First-principles data

Compound, Case, Method, Remark, Result
"hydroxylated α-cristobalite SiO2(101) (single silanols, 4.9 OH/nm²)", "reaction Y-O-H* + ZrCl4 → Y-O-ZrCl3* + HCl (next cycle's ligand exchange; following O-H* + YCp3 → O-Y(C5H5)2* + CpH and then O-Y(C5H5)2* + H2O → O-Y(C5H5)(OH)* + CpH and then O-Y(C5H5)(OH)* + H2O → O-Y(OH)2* + CpH; the grafted Y is bonded to three O and one OH of the surface), 1.63 nm² cell", rev-vdW-DF2//r2SCAN+rVV10, "not checked against measurements; a surface group had already gained or lost an atom, unlike in the equation; includes a rearrangement of the surface; the starting fragment isn't quite the equation's", adsorption energy E_ads of the reactant (negative = exothermic) -2.26 eV
Ge(111) with every top Ge atom bearing a single F, "etch step (*Ge)2GeF2 + Cl2(g) → (*Ge)GeClF2 + *GeCl (Cl2 breaking the Ge-Ge back bond; once the site has reacted with 1 F2), 1.25 nm² cell", RPBE//r2SCAN+rVV10, not checked against measurements; an adsorbed atom starts beneath the surface, "E_ads before reaction (negative = bound) 0.20 eV; reaction energy from the separated reactants to the product, at the best site found -0.79 eV"
clean AlAs(001) with a c(4×4)β surface reconstruction, "reaction SiH4(g) → SiH3* + H* (dissociative adsorption) at the two atoms of one dimer (bare As and bare As), the dimer is the middle one of its block, 1.28 nm² cell", rev-vdW-DF2//r2SCAN+rVV10, not checked against measurements, adsorption energy E_ads of the reactant (negative = exothermic) -0.20 eV
"fluorinated α-Al2O3(0001), θ(F) = 10.2 nm⁻²", "ligand transfer F* + NbCl5 → Cl* + NbFCl4, which hands Cl to a top Al atom (originally bonded to 2 O and 2 F), 1.37 nm² cell", rev-vdW-DF2//r2SCAN+rVV10, not checked against measurements; the starting site has a lower form, "E_ads before reaction (negative = bound) -1.08 eV; overall reaction energy, separated reactants to separated products -0.01 eV; E(adsorbed products) − E(separated reactants) -0.97 eV; energy change on desorption of the gaseous product 0.96 eV"
bare GaAs(110), "reaction MeOH → OMe* + H* (dissociative adsorption), 1.35 nm² cell", rev-vdW-DF2//r2SCAN+rVV10, not checked against measurements, "E_ads before reaction (negative = bound) -0.83 eV; E(product) − E(separated reactants) 0.04 eV; reaction energy at the most stable site found, from separated reactants to product -0.39 eV"
"Si(100)-p(2×2) buckled-dimer surface, adsorbate-free", "reaction AlMe2Cl → AlMeCl* + Me* (dissociative adsorption), 1.18 nm² cell", r2SCAN+rVV10, not checked against measurements, "adsorption energy E_ads of the reactant (negative = exothermic) -2.00 eV; E(product) − E(separated reactants) -2.55 eV; reaction energy from the separated reactants to the product, at the best site found -2.87 eV"
bare β-Si3N4(0001), "reaction AlMe3 → AlMe2* + Me* (dissociative adsorption), 1.50 nm² cell", r2SCAN+rVV10, not checked against measurements, adsorption energy E_ads of the reactant (negative = exothermic) -3.05 eV
H-terminated Ge(001)-(2×1), "reaction SnH4(g) + H* → SnH3* + H2(g) (exchange with a surface group; the two bonds swap partners) at a surface Sn atom next to Ge, 2.56 nm² cell", HSE06-D3(BJ)//r2SCAN+rVV10, not checked against measurements, "E_ads before reaction (negative = bound) -0.37 eV; reaction energy ΔE, separated reactants → separated products -0.92 eV; reaction energy excluding product desorption (separated reactants to adsorbed products) -1.00 eV; ΔE_des of the gaseous product 0.07 eV"
clean (10-10)-oriented InN surface, "reaction C3H8(g) → CH(CH3)2* + H* (dissociative adsorption; CH(CH3)2 goes to the In atom and H to the N atom) at two top atoms that face each other across a trough (bare In and bare N), 1.61 nm² cell", RPBE//r2SCAN+rVV10, not checked against measurements, E_ads before reaction (negative = bound) 0.22 eV; E(product) − E(separated reactants) -0.41 eV
GaN(0001) at θ(Cl) = 0.75 ML with respect to top-layer Ga, "ligand transfer Cl* + Hhfac → hfac* + HCl, which hands hfac to a top Ga atom (originally bonded to 3 N and 2 Cl), 1.05 nm² cell", ωB97M-V//r2SCAN+rVV10, not checked against measurements; the polar slab has an unscreened field, "E_ads before reaction (negative = bound) -0.52 eV; ΔE_rxn (separated reactants → separated products, lowest-energy surface configuration found) 0.11 eV"
"hydroxylated monoclinic HfO2(001), with 7.6 bridging OH per nm²", "reaction O-H* + Ta(NMe2)5 → O-Ta(NMe2)4* + HNMe2 (first ligand exchange), 1.06 nm² cell", RPBE//r2SCAN+rVV10, not checked against measurements, "E_ads before reaction (negative = bound) 1.00 eV; reaction energy ΔE, separated reactants → separated products 1.31 eV; energy of reaction from isolated reactants to isolated products, at the best site identified 1.63 eV; reaction energy excluding product desorption (separated reactants to adsorbed products) 2.61 eV; ΔE_des of the gaseous product -1.30 eV"
otherwise clean InAs(110), "reaction H2(g) + Cl* → H* + HCl(g) (exchange with a surface group; the molecule's H atom bonds to the surface group's Cl atom, and the rest of the molecule stays on the surface) at a surface In atom, a neighbouring As bears H, 1.57 nm² cell", rev-vdW-DF2//r2SCAN+rVV10, not checked against measurements, "E_ads before reaction (negative = bound) -0.09 eV; reaction energy ΔE, separated reactants → separated products 1.24 eV; reaction energy excluding product desorption (separated reactants to adsorbed products) 1.00 eV; ΔE_des of the gaseous product 0.24 eV"